Computed values

TaS2 [R-3m, no. 166], O incorporated on the S sublattice, x_O = 12.5% by rVV10 → density of states within about 0.4 eV of the Fermi level 0.489 states/eV per atom
RbGeFBr2 [P21/m], In substituting for Ge, 1 in 6 by MACE-MPA-0 (machine-learned potential) → substitution energy 0.32 eV
ScHf3Al8 [P3m1], Si substituting for Al (site 3 of 4), 1 in 24 by DFT-HSE06 → density of states within about 0.4 eV of the Fermi level 0.295 states/eV per atom
(100)-oriented PtIrTiMg surface [I-4m2, no. 119], slab thickness = 8.3 Å by DFT-HSE06 → work function 4.49 eV
GaRaAs [P3m1, no. 156] by DFT-r2SCAN → volume 30.6 Å³ per atom
Cu4Mn3Ge2, (10-10) slab, thickness: approx. 12 Å, indexing: ordered cell, substitution: Pd for outermost Cu by DFT-HSE06 → net moment 1.33 μB per atom
Nb2PdS6 [C2/m, no. 12], two-dimensional crystal, layer count 1 by rev-vdW-DF2 → cleavage energy 0.38 J/m²
A15 IrNb3, Sn incorporated on the Ir sublattice, 1/8 substitution by DFT-PBEsol → substitution energy 1.14 eV
AlTa2ZrC2 [P63/mmc, no. 194] by HSE12s → density of states within about 0.4 eV of the Fermi level 0.243 states/eV per atom
RbAg3Te2 [C2/m] by mBJ → computed band gap 2.67 eV
Hf4VS9Te [P3m1], neutral S vacancy (site 2 of 9), 45-atom cell by r2SCAN+D3(BJ) (remark: doubtful: the cells may differ in a second way, such as a distortion that only some of them made, so their differences needn't come from the stated change) → density of states within about 0.4 eV of the Fermi level 0.302 states/eV per atom, spin polarisation near the Fermi level 26.11 %, net spin moment of the cell 2.714 μB, largest spin moment on one atom 1.529 μB
RuNbO4 [P-421m], F substituting for O (next to 1 Nb and 2 Ru), 1 in 16 by DFT-HSE06 (remark: doubtful: the cell isn't fully relaxed) → density of states within about 0.4 eV of the Fermi level 0.206 states/eV per atom